Crystal  System  Functional  Remark  Result
pristine TiN(100)  bis(cyclopentadienyl)ruthenium adsorbed on a full inhibitor layer of trimethoxy(propyl)silane (bound by Si(nPr)(OMe)3 → SiC5H13O2* + CH3O*; 1.7 per nm²), simulation cell cross-section 1.78 nm²  rev-vdW-DF2//r2SCAN+rVV10  not checked against measurements  molecular adsorption energy (negative if bound) -0.37 eV
amorphous Si$_3$N$_4$ surface with 4.3 NH$_2$ nm⁻² and 4.3 NH nm⁻²  reaction C2F3O2* + H2O → CF3COOH + OH* at a full inhibitor layer of CF3COOH (bound by CF3COOH + NH2* → C2O2F3* + NH3; 3.4 per nm²), cell footprint 1.16 nm², gas pressure set to 10 Pa  transition-state theory on HSE06-D3(BJ)//r2SCAN+rVV10  r2SCAN+rVV10 missed its lab check on layers' densities and losses; a higher saddle may lie on the way; its edge-sharing tetrahedra may be unusually reactive; one patch of a glass that a learned potential made; the loss may only thin the layer; the slab has a lower form  log10(r$_{net}$ / s⁻¹) per site at 150 °C, competing reactions neglected -3.6; log10(r$_{net}$ / s⁻¹) per site at 250 °C, competing reactions neglected -2.9; log10(r$_{net}$ / s⁻¹) per site at 350 °C, competing reactions neglected -2.4; log10(r$_{net}$ / s⁻¹) per site at 450 °C, competing reactions neglected -2.0